Calculated properties

α-cristobalite SiO2(101) surface with 4.9 single silanol groups per nm², C atom (in a molecule with no bond to the surface; bonded to 2 O and C) of intact adsorbed acetic acid, surface coverage 0.61 nm⁻²
functional: r2SCAN ΔSCF on r2SCAN+rVV10 geometries
remark: not checked against measurements; less sure, as electrons probably drifted into a level that the hole pulls down
C 1s BE shift (reference: C attached to C and 2 O in AcOH vapor): 0.07 eV
final-state contribution to the C 1s core-level shift relative to C bonded to 2 O and C in gas-phase AcOH: -0.97 eV